Calculated properties

[r²SCAN] Hf3FeRh2GaAl2 (Imm2): hafnium 5d occupation number per atom = 3.0, centroid of the occupied Hf 5d PDOS (EF = 0) = -2.60 eV, iron 3d occupation number per atom = 6.8, centroid of the occupied Fe 3d PDOS (EF = 0) = -2.21 eV, rhodium 4d occupation number per atom = 8.3, centroid of the occupied Rh 4d PDOS (EF = 0) = -3.11 eV
[r²SCAN] Cu4Pd2La3 (C2/m): lanthanum 5d occupation number per atom = 2.2, centroid of the occupied La 5d PDOS (EF = 0) = -2.41 eV, lanthanum 4f occupation number per atom = 0.2, centroid of the occupied La 4f PDOS (EF = 0) = -2.21 eV, palladium 4d occupation number per atom = 9.3, centroid of the occupied Pd 4d PDOS (EF = 0) = -3.29 eV
[r²SCAN] PdCeGeH (P4/nmm): cerium 5d occupation number per atom = 2.1, centroid of the occupied Ce 5d PDOS (EF = 0) = -2.94 eV, cerium 4f occupation number per atom = 1.1, centroid of the occupied Ce 4f PDOS (EF = 0) = -0.40 eV, palladium 4d occupation number per atom = 9.2, centroid of the occupied Pd 4d PDOS (EF = 0) = -3.51 eV
[r²SCAN] Sn12Pt4Sr (Im-3): platinum 5d occupation number per atom = 9.0, centroid of the occupied Pt 5d PDOS (EF = 0) = -3.61 eV, tin 5s occupation number per atom = 1.5, centroid of the occupied Sn 5s PDOS (EF = 0) = -7.04 eV, tin 5p occupation number per atom = 2.6, centroid of the occupied Sn 5p PDOS (EF = 0) = -2.85 eV
[r²SCAN] ThPa2O7 (R-3m): protactinium 5f occupation number per atom = 1.4, mean energy of the filled protactinium 5f states measured from the valence band edge = -1.64 eV, oxygen 2p occupation number per atom = 4.6, mean energy of the filled oxygen 2p states measured from the valence band edge = -2.09 eV
[r²SCAN] TiNbVW (F-43m): titanium 3d occupation number per atom = 2.8, centroid of the occupied Ti 3d PDOS (EF = 0) = -1.63 eV, niobium 4d occupation number per atom = 4.5, centroid of the occupied Nb 4d PDOS (EF = 0) = -1.97 eV, vanadium 3d occupation number per atom = 3.8, centroid of the occupied V 3d PDOS (EF = 0) = -1.66 eV
[r²SCAN] CrTi3S6 (R-3): chromium 3d occupation number per atom = 4.8, centroid of the occupied Cr 3d PDOS (EF = 0) = -2.70 eV, titanium 3d occupation number per atom = 2.8, centroid of the occupied Ti 3d PDOS (EF = 0) = -3.26 eV, sulfur 3p occupation number per atom = 4.6, centroid of the occupied S 3p PDOS (EF = 0) = -4.07 eV
[r²SCAN] LaHfGe (I4/mmm): lanthanum 5d occupation number per atom = 2.1, centroid of the occupied La 5d PDOS (EF = 0) = -1.64 eV, lanthanum 4f occupation number per atom = 0.1, centroid of the occupied La 4f PDOS (EF = 0) = -1.26 eV, hafnium 5d occupation number per atom = 2.9, centroid of the occupied Hf 5d PDOS (EF = 0) = -1.75 eV
[r2SCAN+rVV10] C18H12N6 (P-1): carbon 2p occupation number per atom = 2.7, mean energy of the filled carbon 2p states measured from the valence band edge = -4.63 eV, hydrogen 1s occupation number per atom = 0.7, mean energy of the filled hydrogen 1s states measured from the valence band edge = -5.51 eV, nitrogen 2p occupation number per atom = 3.6, mean energy of the filled nitrogen 2p states measured from the valence band edge = -3.06 eV
[r²SCAN] Ni2CeSi2 (I4/mmm): silicon 3p occupation number per atom = 2.9, centroid of the occupied Si 3p PDOS (EF = 0) = -3.34 eV
[r²SCAN] InPd4Si (Pnma): silicon 3p occupation number per atom = 2.6, centroid of the occupied Si 3p PDOS (EF = 0) = -4.58 eV
[r²SCAN] Rh2In5 (C2/m): rhodium 4d occupation number per atom = 8.5, centroid of the occupied Rh 4d PDOS (EF = 0) = -2.53 eV, indium 5s occupation number per atom = 1.1, centroid of the occupied In 5s PDOS (EF = 0) = -5.83 eV, indium 5p occupation number per atom = 1.9, centroid of the occupied In 5p PDOS (EF = 0) = -3.77 eV
[r2SCAN+rVV10] C12H11CdN5O6 (P-1): nitrogen 2p occupation number per atom = 2.9, mean energy of the filled nitrogen 2p states measured from the valence band edge = -5.04 eV, hydrogen 1s occupation number per atom = 0.7, mean energy of the filled hydrogen 1s states measured from the valence band edge = -5.60 eV
[r²SCAN] Au8Ge2Bi (C2/m): gold 5d occupation number per atom = 9.7, centroid of the occupied Au 5d PDOS (EF = 0) = -4.56 eV, germanium 4s occupation number per atom = 1.7, centroid of the occupied Ge 4s PDOS (EF = 0) = -8.65 eV, germanium 4p occupation number per atom = 2.8, centroid of the occupied Ge 4p PDOS (EF = 0) = -4.09 eV
[r²SCAN] Ga5RuCo4 (P4/mmm): gallium 4p occupation number per atom = 2.3, centroid of the occupied Ga 4p PDOS (EF = 0) = -4.61 eV
[r²SCAN] Ga8AgY2 (P4/mmm): yttrium 4d occupation number per atom = 2.4, centroid of the occupied Y 4d PDOS (EF = 0) = -2.89 eV, silver 4d occupation number per atom = 9.6, centroid of the occupied Ag 4d PDOS (EF = 0) = -6.34 eV, gallium 4s occupation number per atom = 1.2, centroid of the occupied Ga 4s PDOS (EF = 0) = -6.25 eV
[r²SCAN] Zn3Cu7La2 (P2/m): lanthanum 5d occupation number per atom = 2.7, centroid of the occupied La 5d PDOS (EF = 0) = -2.30 eV, lanthanum 4f occupation number per atom = 0.2, centroid of the occupied La 4f PDOS (EF = 0) = -2.22 eV, copper 3d occupation number per atom = 9.8, centroid of the occupied Cu 3d PDOS (EF = 0) = -3.08 eV
[r²SCAN] Ag2CoSc8 (Cm): scandium 3d occupation number per atom = 1.9, centroid of the occupied Sc 3d PDOS (EF = 0) = -1.21 eV, cobalt 3d occupation number per atom = 8.0, centroid of the occupied Co 3d PDOS (EF = 0) = -2.02 eV, silver 4d occupation number per atom = 9.7, centroid of the occupied Ag 4d PDOS (EF = 0) = -5.31 eV
[r²SCAN] ScNaP2S6 (Fdd2): scandium 3d occupation number per atom = 1.6, phosphorus 3p occupation number per atom = 2.9, sulfur 3p occupation number per atom = 4.6, mean energy of the filled sulfur 3p states measured from the valence band edge = -1.90 eV
[r²SCAN] RhFeAs4 (P2/m): iron 3d occupation number per atom = 7.0, centroid of the occupied Fe 3d PDOS (EF = 0) = -1.95 eV, rhodium 4d occupation number per atom = 8.2, centroid of the occupied Rh 4d PDOS (EF = 0) = -3.21 eV, arsenic 4s occupation number per atom = 1.7, centroid of the occupied As 4s PDOS (EF = 0) = -11.26 eV
[r²SCAN] InTlLi2S4 (I-4): thallium 6s occupation number per atom = 1.1, mean energy of the filled thallium 6s states measured from the valence band edge = -6.00 eV, thallium 6p occupation number per atom = 1.5, indium 5s occupation number per atom = 0.9, mean energy of the filled indium 5s states measured from the valence band edge = -5.63 eV, indium 5p occupation number per atom = 1.5
[r²SCAN] CdBi2O4 (I4_1/amd): bismuth 6s occupation number per atom = 1.6, mean energy of the filled bismuth 6s states measured from the valence band edge = -7.93 eV, bismuth 6p occupation number per atom = 1.5, mean energy of the filled bismuth 6p states measured from the valence band edge = -2.71 eV, cadmium 4d occupation number per atom = 10, mean energy of the filled cadmium 4d states measured from the valence band edge = -6.15 eV
[r2SCAN+rVV10] C6H8N12Zn (P-1): hydrogen 1s occupation number per atom = 0.7, mean energy of the filled hydrogen 1s states measured from the valence band edge = -7.07 eV
[r2SCAN+U] Pu2KF8 (C2/m): potassium 3p occupation number per atom = 6.0, centroid of the occupied K 3p PDOS (EF = 0) = -12.90 eV, plutonium 6d occupation number per atom = 1.0, centroid of the occupied Pu 6d PDOS (EF = 0) = -6.17 eV, plutonium 5f occupation number per atom = 4.8, centroid of the occupied Pu 5f PDOS (EF = 0) = -2.28 eV